Simulation summary

BeAl2Te4 (I-4, tetragonal)
functional: DD-RSH-CAM
calculated smallest direct gap: 2.712 eV

GaN (P4_2/mnm, tetragonal)
functional: GW (G0W0@HSE06)
calculated smallest direct gap: 3.575 eV
measured: GaN (2H, P63mc): band gap = 3.5 eV (2 K, gap at Gamma)

KNaLiVSe4 (I-4, tetragonal)
functional: hybrid DFT (HSE06)
calculated smallest direct gap: 1.905 eV

Sr4ZnO5 (I4, tetragonal)
functional: DFT (r2SCAN)
calculated smallest direct gap: 3.236 eV

Ca2Ta2O7 (Fd-3m, cubic)
functional: DFT (r2SCAN)
calculated smallest direct gap: 2.773 eV

LaCuS2 (P3m1, trigonal)
functional: HISS
calculated smallest direct gap: 3.515 eV

Cu2GeS2Se (Imm2, orthorhombic), ε_biax = +1% in the (001) plane
functional: hybrid DFT (HSE06)
remark: doubtful
calculated smallest direct gap: 0.695 eV

Cs2AgI (P4/mmm)
functional: DFT (r2SCAN)
calculated smallest direct gap: 1.790 eV